Simulation summary

Compound	Symmetry	Case	Functional	Remark	Result
attack of NH2OH through O that cleaves the Si-N bond of SiF3-N(SiH3)2 (cluster model of Si3N4) in water	-	associative attack at 1 molar etchant, with 3 more water molecules included explicitly	LC-ωPBE-D3(BJ)/SMD//B3LYP-D4	this method missed its lab check; ωB97M-V's Si-N barriers are far below those from measured etch rates	Gibbs free energy barrier at 25 °C (largest rise from the reactants or any preceding minimum, including off-path minima) 65.5 kJ mol⁻¹; log10 of the reaction rate per bond in 1/s from the Eyring equation at 25 °C with 1 M etchant 1.3
RuCp2 adsorbed on Ru(10-15) precovered with 8.9 O per nm²	-	surface cell area 1.69 nm²	optB88-vdW//rev-vdW-DF2	the same calculation in rev-vdW-DF2 missed its lab check on clean surfaces; the layer rearranges into a higher form than its reference, and a lower one may exist; an adsorbate's ring lies on the surface, and has nearly left its metal; an adsorbed state may be short-lived; the layer has a lower arrangement that the search missed; the search may have missed a lower arrangement of the layer	change in adsorbate binding energy from the clean surface (positive = weakened, negative = strengthened) 1.11 eV
4H-SiC	P6_3mc, hexagonal	N(C)-V(Si) complex, hk pair with h on the C sublattice and k on the Si sublattice, net magnetic moment 2 μB when the charge is -1 and 1 μB when it is -2	hybrid DFT (HSE06)	the carrier changes its orbital on the way; such barriers missed their lab check, and real ones can be far lower	non-radiative electron-capture barrier by Marcus theory, starting from charge state -1 0.20 eV
clean (111) surface of copper	-	C atom (bonded to H and 2 C, and to Cu of the surface; one of 2 alike) of intact adsorbed ScCp3, at a coverage of 1.14/nm²	r²SCAN ΔSCF on r²SCAN+rVV10 geometries	its lab check passed, but had no case like this; partly dissociated, with a bond stretched by over 18%	C 1s binding energy (referenced to the Fermi level, calibrated to one measured line) 284.23 eV
amorphous SnO2	-	reaction Sn-O + CH3OH → Sn-OCH3 + H-O of one molecule with one Sn-O bond, at one 1.92 Å bond picked for a low transition state, with the attacked Sn bonded to 6 O, and the leaving O to 2 Sn at an angle of 140° to the bond	r²SCAN+rVV10	a learned potential made the glass; other bonds change too; rough, as the saddle's unstable mode wasn't resolved; the attacked bond doesn't fully break	ΔZPE‡ relative to the separated gas molecule and glass host 0.11 eV
α-cristobalite SiO2(101) surface with 2.4 OSi(CH3)3 and 2.4 OH groups per nm²	-	Mo atom (in a molecule with no bond to the surface; bonded to 4 N) of intact adsorbed Mo(NtBu)2(NMe2)2, at a coverage of 0.61/nm²	PBEsol ΔSCF on r²SCAN+rVV10 geometries	not checked against measurements; one of several forms of this termination; less sure for a transition metal in a compound	core-level Mo 3d5/2 binding-energy shift (relative to Mo bonded to 4 N in gaseous Mo(NtBu)2(NMe2)2) -0.66 eV
MgZnO2, Pmc2₁ phase, with 6.25% of Mg replaced by Sb (1.3 × 10^21 cm^-3)	-	ordered (non-random) alloy, ordered array of neutral dopants, undoped-host r2SCAN cell, site point group Cs, SOC off	DFT (r2SCAN)	not checked against measurements; another form is close in energy, and other methods may prefer it	spectral weight of the unfolded band at the Fermi surface 65 %; Sb character of the band at the Fermi surface 14 %; host band weight on the substitution site before doping (at the Fermi surface) 0.6 %
tetragonal-phase (P4mm) PbTiO3(001) with RuO2-terminated SrRuO3(001) top and bottom contacts shorted together	-	PbO-terminated film of 17 cation planes between cubic perovskite SrRuO3 electrodes strained to fit it, abrupt single-domain, a full La layer substituting the film's top terminal cations, P pointing toward the bottom electrode	RPBE on r²SCAN+rVV10 geometries	not checked against measurements; sensitive to spin; carriers spilled into the film in r2SCAN+rVV10, so barriers and fields reflect a pinned band edge, not the interface; a band edge is near the Fermi level in r2SCAN+rVV10, so carriers may spill into the film in the reference capacitor	change in electron barrier height at the top interface relative to the stoichiometric interface -0.54 eV